Simulation summary

Calculations on monoclinic In4Ni3 (C2/m) with MACE-MPA-0 (machine-learned potential) yield a lowest zone-centre optic mode frequency (negative when imaginary) of 65.45 cm^-1.